Simulation summary

compound & space group & system & theory & workfunction [eV] \\
\hline
tetragonal Co1 Pt2(101) slab & I4/mmm, no. 139 & - & DFT-r2SCAN & 4.86 \\
trigonal Cu1 N3 S6 Ti6(0001) slab & P-31m, no. 162 & - & DFT-r2SCAN & 4.98 \\
tetragonal Cs1 Ru2 Sc3 Sn1(001) slab & I4/mmm, no. 139 & - & DFT-PBEsol & 1.30 \\
tetragonal Al1 Ru4 Sc1 Si1 Ti1(103) slab & P4/mmm, no. 123 & - & DFT-r2SCAN & 3.56 \\
V2Re & I4/mmm & (110) surface & DFT (LDA) & 5.00 \\
HoErReB6 & Pbam & (310) surface & r2SCAN+rVV10 & 4.02 \\
Nb3W2Si3C & P63/mcm & (11-22) surface & r2SCAN+rVV10 & 4.47 \\
cubic Ca1 N1 Sr1(100) slab & F-43m, no. 216 & - & r2SCAN+rVV10 & 2.52 \\